DFT results

* monoclinic Hf6C3ON2 in C2/m: r²SCAN ħω_p 5.06 eV, root mean square (RMS) electron velocity on the Fermi surface 7.37 ×10⁵ m/s, product of resistivity and mean free path 14.8 ×10⁻¹⁶ Ω m², minimum plasma energy ħω_p 4.21 eV, maximum plasma frequency 5.97 eV, product of bulk resistivity and mean free path (ρ0λ) along the optimal axis 11.2 ×10⁻¹⁶ Ω m²
* tetragonal CaGe3 in I4/mmm: r²SCAN interband ε2 at 3 eV 14, interband ε2 at 5 eV 5.9
* C3H11MnNO8P2 in P-1: HSE06 maximum absolute local magnetic moment on Mn (atomic-sphere integration) 4.23 Bohr magnetons
* monoclinic Au2MgBa8 in C2/m: r²SCAN density of states at the Fermi level 1.02 per eV per atom